* Mo$_{2}$S$_{3}$Se (#25), +2.4% biaxial strain in the (010) plane: GFN1-xTB (tight binding) (remark: doubtful: it relaxed to a cell whose proportions differ from the given one's by over 8%) hole mass (harmonic mean over directions) 1.294 m_e, energy relative to the unstrained cell 11.39 meV/atom, mean in-plane stress, positive in tension 3.957 GPa
* Sr$_{2}$OCl$_{2}$ (#65): DFT-PBE (remark: doubtful) hole mass (harmonic mean over directions) 2.155 m_e
* AlInZnO$_{4}$ (#74): DFT (LDA) (remark: doubtful) hole mass (harmonic mean over directions) 1.505 m_e
* In2Sc4GaN7 (Imm2): SCAN hole mass (harmonic mean over directions) 0.637 m_e